Computed values

1. Mo(NH)Cl₄* rearrangement to Mo(HCl)NCl₃* over Mo/N-terminated β-Mo₂N(001): r2SCAN+rVV10//rev-vdW-DF2 (remark: the same calculation in rev-vdW-DF2 missed its lab check; no saddle was found on the path; the top lies below the separated reactants or products) maximum energy along the proposed reaction path, relative to the adsorbed reactant 1.30 eV
2. hydroxylated α-cristobalite SiO₂(101) (single silanols, 4.9 OH/nm²), Hf atom (in C3H9HfO3; bonded to 3 O, and to 2 O of the surface) of the adsorbed product of the step O-H* + Hf(OMe)4 → O-Hf(OMe)3* + MeOH, surface concentration Γ = 0.61 nm⁻²: HSE06 ΔSCF on r2SCAN+rVV10 geometries (remark: not checked against measurements; the product may have lower forms; less sure for a transition metal in a compound) core-level Hf 4f7/2 binding-energy shift (relative to Hf bonded to 4 O in gaseous Hf(OMe)4) 0.72 eV
3. zinc-blende boron phosphide, Ti_B, under the most favourable growth conditions for the dopant, Δμ_Ti = -2.24 eV and Δμ_B = -0.56 eV relative to the elemental phases: r2SCAN with HSE06 band edges (remark: not converged with the cell's size; not checked against measurements) defect formation energy of the +1 charge state for EF at the valence band edge 4.42 eV, defect formation energy of the -1 charge state for EF at the valence band edge 8.31 eV, formation energy for EF in the middle of the band gap 5.40 eV
4. reaction Rh(CH2CHCH2)(CO)2(g) + 17/4 O2(g) → Rh(s) + 3 CO2(g) + 2 CO(g) + 5/2 H2O(g): CCSD(T) with measured sublimation enthalpies change in enthalpy on reaction, ΔH, at 298 K -18.90 eV